DFT results

Calculations on trichloro(cyclopentadienyl)hafnium adsorbed on methylated amorphous SiO2 (a model of SiOCH), with 2.8 Si-CH3 and 1.4 OH per nm² (1.45 nm² cell) with r2SCAN+rVV10 (remark: one patch of a glass that a learned potential made; the slab may have a lower form) yield a d_min(Hf_molecule–O_surface) of 2.35 Å, a d_min(Cl_molecule–H_surface) of 2.12 Å, a percentage elongation of the most stretched Hf-Cl bond of the adsorbate of 5 % and a Bader charge of the adsorbate of 0.00 e.

Calculations on a C atom (bonded to 3 H and N; one of 4 alike) of intact adsorbed Hf(NEtMe)4 on clean m-ZrO₂(-111) (adsorbed at an areal density of 0.75/nm²) with PBEsol ΔSCF on r2SCAN+rVV10 geometries (remark: its lab check passed, but had no case like this) yield an E_B(C 1s) (adsorbate-free surface E_vac = 0, calibrated to one experimental line) of 289.95 eV.

With DFT (r2SCAN), we obtain for an Y atom dissolved interstitially in amorphous Ti₄₂C₁₇N₄₁ (initial guess: largest voids, structure relaxed, mean across sites) (remark: this method missed its lab check; a learned potential made the glass; other atoms move most in some hops; single hops understate the barrier to diffusion) an E_m of the easiest single hop of 1.97 eV and a solution energy at the easiest hop's saddle against bulk Y of -0.94 eV.

Calculations on InGaZnO4 (R3m) with Ge on 11.1% of the Zn sites (1.4×10²¹ cm⁻³) (crystal with Ga and Zn in separate layers, periodic array of neutral dopants, at the undoped r2SCAN lattice, no spin-orbit coupling) with TASK on r2SCAN geometries (remark: the same calculation in HSE06 missed its lab check) yield a theoretical doping-induced change in the separation of the host-like conduction and valence band edges of -0.090 eV.

Calculations on the gas-phase dissociation Rh(dmae)2⁻ → Rh(dmae)⁻ + dmae (dmae: 2-dimethylaminoethoxo) with ωB97M-V//ωB97X-D3(BJ) (remark: not checked against measurements; a ground state's spin is unsure) yield a dissociation energy at 0 K of 4.85 eV.

With HSE06 on r2SCAN geometries, we obtain for an O atom (bonded to 2 In, 1 Ga and 1 Zn; to 1 In, 1 Ga and 1 Zn without the defect; 2.85 Å from the defect) at interstitial H (charge -1; as H on metal; nearest metals In at 1.8 Å, Ga at 2.3 Å, Ga at 2.7 Å, Zn at 2.8 Å and Zn at 3.0 Å) in amorphous InGaZnO_x (In/Ga/Zn molar ratio 4/2/3) (remark: such values missed their lab check; a learned potential made the glass; usually not the lowest form at this charge) a nuclear quadrupole coupling constant C_Q of ¹⁷O of -2.94 MHz.

With r2SCAN on r2SCAN+rVV10 geometries, we obtain for one CO molecule in amorphous SiO2 with one OH group to six Si (modelled as Si36O75H6) (at one cell's bottleneck, centred 2.33 Å from the nearest atom of the undisturbed glass, closest contact C to O 2.58 Å) (remark: not checked against measurements; the glass is a bond-switching model; what the saddle joins is unconfirmed) a permeation activation energy E_P (maximum along the most favorable pathway through the glass, measured from the free gas) of 0.55 eV and a diffusion activation energy E_D (maximum along the most favourable pathway through the glass, measured from the most stable site) of 0.67 eV.

Calculations on aqueous-phase [Ta(H₃SiO₄)₂(OH)₃(H₂O)] (distorted octahedral, singlet, ligand bound by 2 O, protonated at O ×6; ligand, in any protonation state: silicate) with ωB97M-V/SMD//B3LYP-D4 with no outer waters yield a HOMO level of -11.132 eV, a LUMO energy (may be a diffuse state) of 0.487 eV, a solvation free energy (continuum model) of -192.5 kJ/mol and a molecular electric dipole moment of 13.31 D.

With ωB97M-V//ωB97X-D3(BJ), we obtain for Cl⁺ fragment ion production via e⁻ + WOCl₄(AsH₃) → WOCl₃(AsH₃) + Cl⁺ + 2e⁻ in the gas phase (remark: not checked against measurements) a thermochemical onset at 0 K of 15.39 eV.

With PBE0-D3(BJ)//ωB97X-D3(BJ), we obtain for the removal of CO from gaseous IrF(CO)₃ to leave IrF(CO)₂ (remark: not checked against measurements) a BDE(0 K) of 1.48 eV.

Calculations on free-standing defect-free h-BN monolayer with one Pd adatom, at 6% biaxial tensile strain with HSE06+rVV10 on r2SCAN+rVV10 geometries (remark: the same calculation in r2SCAN+rVV10 missed its lab check) yield a −ΔE_ads at the most stable site, relative to the free atom of 1.28 eV and an energy at the penetration transition state, referenced to the free atom of 2.75 eV.

With HSE06 on r2SCAN geometries, we obtain for an In atom (bonded to 5 O; to 6 O without the defect; 2.92 Å from the defect) at interstitial H (charge +1; as a hydroxyl; nearest metals In at 2.4 Å, In at 2.7 Å, In at 2.8 Å, In at 2.9 Å and In at 3.3 Å) in amorphous In-Zn-O with In:Zn = 2:1 (remark: such values missed their lab check, which had only other elements; a learned potential made the glass) a ¹¹⁵In quadrupolar coupling constant C_Q of 189 MHz.

Calculations on the gas-phase reaction Y(SMe)3 → Y(SMe)2 + SMe with PBE0-D3(BJ) (remark: not checked against measurements) yield a BDE at 298 K of 368.1 kJ/mol and an entropy of reaction at 298 K and 1 bar of 173 J/(mol K).

With RPBE, we obtain for the Σ75 (7-51)[11-2] symmetric tilt grain boundary in fcc Al (remark: not checked against measurements) a work of separation (W_sep) of 1.46 J/m2.

Calculations on FeSi-type PdAl (r2SCAN-relaxed structure) with PBEsol + Boltzmann transport with a constant relaxation time (remark: the same calculation in r2SCAN missed its lab check on Hall coefficients for a constant mean free path) yield an ordinary R_H (295 K, B → 0) of 2.69 ×10⁻¹⁰ m³/C.

With PBEsol on r2SCAN+rVV10 geometries, we obtain for substitutional Sc on the Hf site with a paired O vacancy at the 180° domain boundary on the (010) plane in polar Pca2₁ Hf₀.₅Zr₀.₅O₂ (cations ordered in alternating (001) layers, Pbca-type wall reversing the tetragonal pattern but keeping polar-layer registry, q = +1 complex involving a 3-coordinate O site, at (0, 0, 0) and (0.25, -0.25, 0.25) in the paraelectric parent cell, one per 53 Å² of wall, switching path with O going through the cation plane) (remark: not checked against measurements; uncorrected for its images' field, which can attract the wall) an easier-direction activation barrier for a domain-wall step across the defect of 0.871 eV, an activation energy for the domain wall to step through the defect (harder direction) of 0.947 eV, a maximum cumulative energy rise as the domain wall passes the defect, easier direction of 0.941 eV and a ΔE_barrier for the DW to pass the defect, overall, harder direction of 0.947 eV.